DFT results

Crystal  Case  Method  Mo 3d5/2 core-electron binding energy (CEBE) from E$_{F}$ on a scale anchored to one measured line [eV]  Mo 3d5/2 core-level shift with respect to the substrate line [eV]
O(2×1)/Mo(110) with threefold-hollow adsorption at θ_O = 0.5  surface Mo atom (bonded to 2 O and 10 Mo; 1.1 Å below the surface's top heavy atom; one of 8 alike)  PBEsol ΔSCF on r²SCAN+rVV10 geometries  228.22  0.33